Simulation summary

CuOsO3 (R-3c) was studied in LDA, where its density of states within about 0.4 eV of the Fermi level equals 0.695 states/eV per atom. Within PBEsol, a neutral Al-on-Ru antisite in NbRu2Al (Fm-3m) (32-atom cell) (remark: doubtful) is found to have a density of states within about 0.4 eV of the Fermi level of 0.189 states/eV per atom. Within PBE, Sn substituting for Sb in Cu2Sb (P4/nmm) (12.5% Sn) is found to have a density of states within about 0.4 eV of the Fermi level of 0.308 states/eV per atom. A neutral Nb vacancy (Vac_Nb) in NbVC (P3m1) (simulation box of 27 atoms) was studied in r²SCAN, where its density of states within about 0.4 eV of the Fermi level equals 0.551 states/eV per atom. Within LDA, TiVO4 (Pmn21) is found to have a density of states within about 0.4 eV of the Fermi level of 0.390 states/eV per atom, a spin polarisation near the Fermi level of 63.02 % and a largest spin moment on one atom of 0.906 μB. Within PBE+D3(BJ), Cd substituting for In (3-fold site) in In2NAs (R3m) (under -2% of biaxial strain in the (0001) plane (on the ordered crystal's own axes), 25% Cd) is found to have a density of states within about 0.4 eV of the Fermi level of 0.263 states/eV per atom. A Ga substitutional on Ge (GaGe) (next to 3 Ge and 1 Sn) in ordered Sn0.25Ge0.75 (P63mc) (4.17% Ga substitution) was studied in rSCAN, where its density of states within about 0.4 eV of the Fermi level equals 0.120 states/eV per atom. A Mn substitutional on W (MnW) (site 2 of 3) in WGeSi (Amm2) (25% Mn substitution) was studied in r²SCAN, where its density of states within about 0.4 eV of the Fermi level equals 0.242 states/eV per atom, its spin polarisation near the Fermi level equals 30.40 %, its net spin moment of the cell equals 1.108 μB and its largest spin moment on one atom equals 1.628 μB.